r²SCAN predicts that TiTa8 (I4/mmm) has a magnetic moment per atom of 0.00 μ_B/atom. r2SCAN+rVV10 gives Rb3ThPu2S6 (C2/m) a magnetic moment per atom of 0.92 μ_B/atom. r2SCAN+U gives VP₂O₇ (#15) a magnetic moment per atom of 0.00 μ_B/atom. r²SCAN predicts that Hf5Mn7 (P-3m1) has a magnetic moment per atom of 0.00 μ_B/atom. r²SCAN predicts that Cr4RhPd (F-43m) has a magnetic moment per atom of 0.00 μ_B/atom. r2SCAN+U gives CaCu₃Mn₃RuO₁₂ (#148) a magnetic moment per atom of 0.49 μ_B/atom. r2SCAN+U+rVV10 gives Ag₂PbMnBr₈ (#10) a magnetic moment per atom of 0.27 μ_B/atom. r2SCAN+U predicts that LiNiAlF₆ (#102) has a magnetic moment per atom of 0.00 μ_B/atom. r²SCAN gives URhPO (#129) a magnetic moment per atom of 0.57 μ_B/atom. r²SCAN gives Ca₂FeAlPO₃ (#129) a magnetic moment per atom of 0.00 μ_B/atom. r2SCAN+U gives K2Np(PO4)2 (P-3) a magnetic moment per atom of 0.23 μ_B/atom. r²SCAN gives LiPuZrS4 (Imma) a magnetic moment per atom of 0.71 μ_B/atom. r²SCAN gives Ta₂Mn₃Sn (#194) a magnetic moment per atom of 0.00 μ_B/atom. r²SCAN gives PdPtAu (#156) a magnetic moment per atom of 0.13 μ_B/atom. r2SCAN+U predicts that Ra₂CrTaO₆ (#225) has a magnetic moment per atom of 0.00 μ_B/atom. r2SCAN+U+rVV10 gives Fe₂PtCl₈ (#12) a magnetic moment per atom of 0.00 μ_B/atom.